Simulation summary

With HSE06, we obtain for Ga1 O6 Sc2 Ti1 in Pna2_1 an enthalpy of formation of -3.1 eV per atom. Calculations on O3 Sr2 Zn1 in Pnma with r2SCAN yield an enthalpy of formation of -2.5 eV per atom. Calculations on SrZn2N2 in P-3m1 with r2SCAN yield an enthalpy of formation of -0.4 eV per atom. Calculations on NaRuO3 in R-3c with r2SCAN yield an enthalpy of formation of -1.4 eV per atom.